Computed values

| compound | case | theory | remark | distance d$_{CM}$ along the surface normal from the sheet's mid-plane to the centre of mass [angstrom] | radial distance of the mass center from the surface normal through the defect center [angstrom] | acute angle between the line from the molecule's N to its O and the sheet's normal [degrees] | molecular Bader charge [e] | shortest O(molecule)–H(sheet) distance [angstrom] | shortest N(molecule)–H(sheet) distance [angstrom] |
|---|---|---|---|---|---|---|---|---|---|
| single NO molecule on a free-standing h-BN monolayer with a pore formed by removing one six-membered ring and passivating each of the 6 edge atoms with one H | at the transition state for passing through | r2SCAN+rVV10 | the molecule can also react with the sheet | 0.18 | 0.18 | 32 | -0.04 | 2.08 | 2.27 |